Simulation summary

Calculations on intact adsorbed SiMe2(NMe2)2 on a-InGaZnO4 (6.9 OH/nm²) (0.86 nm⁻² coverage) with r2SCAN on r2SCAN+rVV10 geometries (remark: one small patch, and a learned potential made the glass; the surface is metastable, as it has a lower form; a bond of the surface opens) yield a vacuum level with the adsorbate relative to that of the adsorbate-free surface of -0.35 eV.
Calculations on atomic O adsorbed on Rh(111) precovered with 1.9 acac per nm² (1.57 nm² cell, acac: acetylacetonate) with rev-vdW-DF2 yield a Bader net charge Q_ads of -0.76 e, a ΔΦ_ads of 0.04 eV and a maximum harmonic vibrational wavenumber of the adsorbate of 470 cm⁻¹.